[RPBE ΔSCF on r2SCAN+rVV10 geometries] bare RuAl (110) substrate, surface Ru atom (bonded to 6 Al and 4 Ru, and to C and O of the adsorbate; 0.1 Å above the adsorbate-free surface's top heavy atom; one of 3 alike) beside intact adsorbed dicobalt hexacarbonyl tert-butylacetylene, surface coverage 1.00 nm⁻² (remark: its lab check passed, but had no case like this; at best metastable, as a reacted form is lower): core-level Ru 3d5/2 binding-energy shift (relative to the substrate's own line) = 0.28 eV
[RPBE ΔSCF on r2SCAN+rVV10 geometries] Ru(0001) slab with an ordered (2×2) overlayer of O adatoms in threefold hcp positions (¼ monolayer), Ru atom (in C10H9Ru; bonded to 10 C) of the adsorbed product of the step RuCp2 → C10H9Ru* + H* (RuCp2 dissociates at a C-H bond of a ring), surface coverage 0.99 nm⁻² (remark: not checked against measurements; the product may have lower forms; less sure for a transition metal in a compound): core-level Ru 3d5/2 binding-energy shift (relative to Ru bonded to 10 C in gaseous RuCp2, after adding the adsorbate-free surface's work function) = -0.57 eV